Calculated properties

LiOsF6 (R-3), (10-10) face, 4.6 Å film
functional: r2SCAN
largest on-site spin moment: 1.665 Bohr magnetons

SrNi4O8 (R-3m)
functional: LDA
remark: doubtful: the moment doesn't fit the electron count, so bands are partly filled on this k-mesh
largest on-site spin moment: 1.041 Bohr magnetons

Ba2La2Co4O11 (Pmmm)
functional: HSEsol
largest on-site spin moment: 2.041 Bohr magnetons

uranium nitride chloride (UNCl) (P4/nmm), (100) face, 3.8 Å film
functional: MS1
largest on-site spin moment: 1.979 Bohr magnetons

MnBiSe2I (C2/m)
functional: PBEsol
remark: not the ground state
largest on-site spin moment: 4.349 Bohr magnetons

CoTiRhSe4 (Cm), (010) face, 7.0 Å film
functional: r2SCAN
largest on-site spin moment: 2.004 Bohr magnetons

BaV2F6 (P-31m), (11-20) surface, 11.0 Å film
functional: HSE06
remark: not the ground state
largest on-site spin moment: 2.450 Bohr magnetons

MnZn2O3 (Cc)
functional: PBEsol
remark: doubtful: it relaxed to a cell whose proportions differ from the given one's by over 8%
largest on-site spin moment: 3.863 Bohr magnetons

NbSnS2Se2 (P-3m1), substitutional iron impurity at the tin site, 1 in 4
functional: HSEsol
largest on-site spin moment: 1.244 Bohr magnetons

KTbS2 (R-3m), (11-20) surface, 4.0 Å film
functional: HSE06
largest on-site spin moment: 5.915 Bohr magnetons

Mn2GeBr6 (C2/m)
functional: rMS-RPBEl
largest on-site spin moment: 4.519 Bohr magnetons

LiSc2NbO6 (R3), substitutional tungsten impurity at the niobium site, 1 in 4
functional: PBEsol
remark: doubtful: differences from other cells or methods may come from unequal k-meshes, smearings or other settings
largest on-site spin moment: 0.332 Bohr magnetons

Li5CrCl8 (Cmmm)
functional: mBJ
largest on-site spin moment: 2.759 Bohr magnetons

PuRu2Si2 (I4/mmm), (100) face, 4.1 Å film
functional: HSE06
remark: doubtful: the result may have an error that comes from the set-up or the analysis
largest on-site spin moment: 4.877 Bohr magnetons

FePd2O6 (P-31m)
functional: HSE12
largest on-site spin moment: 2.354 Bohr magnetons

Cs2Rb2RhO4 (Cm)
functional: PBEsol
largest on-site spin moment: 1.530 Bohr magnetons
median energy of optical transitions: 5.280 eV
mixing energy relative to Cs4RhO4 and Rb4RhO4 in the C2/m structure: 6.352 meV/atom